DFT results

Task: estimate the DD-r2SCANH with spin-orbit coupling result for niobium trisulphide-I [P-1].
Answer: smallest vertical gap relative to the band gap Eg, both from DD-r2SCANH 0.29 eV

Task: estimate the r2SCAN+rVV10 with independent particles and HSE06's gap, at 589 nm result for Rb2PtCl4 [P4/mmm].
Answer: optical birefringence at λ = 589 nm (provided ħω is below the direct bandgap) 0.153 and sub-direct-gap refractive index n(589 nm) 1.74

Task: estimate the r2SCAN+rVV10 result for calcium platinum phosphide (CaPtP2) [Cmcm].
Answer: volume 18.9 Å³ per atom

Task: estimate the r2SCAN+rVV10 result for calcium telluride (CaTe2) [Pa-3].
Answer: volume 35.5 Å³ per atom

Task: estimate the r2SCAN, for the best-conducting or the mean polarisation result for Mg6Ti2SiC [P3m1].
Answer: energy of the first plasmon for the polarisation of highest conductivity or averaged over polarisations 13.10 eV

Task: estimate the r²SCAN result for Rb2TiF6 [P63mc].
Answer: volume 16.7 Å³ per atom

Task: estimate the r²SCAN result for SrIrP [I41md].
Answer: formation energy -0.96 eV per atom

Q: What does r2SCAN+rVV10, from the Fermi surface give for TiAuCd6 intermetallic [P4/nmm]?
A: The average plasma frequency ωp is 6.21 eV.

Task: estimate the PBE result for NaBiO2 [C2/c].
Answer: formation energy -1.35 eV per atom

When GeSe (orthorhombic, Pnma) is measured, the density is 5.6 g/cm³ (298 K).
Q: What does optB86b-vdW give for rhombohedral GeSe [R3m]?
A: The density is 5.48 g/cm^3 and the signed distance to the hull of all other phases (positive above) is -93 meV atom⁻¹.

Task: estimate the r²SCAN result for CaClF3 [Amm2].
Answer: density 2.55 g/cm^3, signed distance to the hull of all other phases (positive above) 132 meV atom⁻¹ and cohesive energy of the solid 3.81 eV per atom

Q: What does HSE06 with spin-orbit coupling give for dilithium telluride [F-43m]?
A: The HSE06 spin splitting at the conduction band minimum is 0.000 meV, the HSE06+SOC band gap is 2.66 eV, the spin splitting at the top of the valence band with the HSE06 hybrid functional is 0.000 meV, the HSE06 Rashba coefficient αR at the CBM is 0.00 eV Å, the offset of the smallest direct gap above the band gap from the HSE06 hybrid functional with spin-orbit interaction is 1.05 eV and the valley splitting at the valence band maximum (HSE06) is 0.000 meV.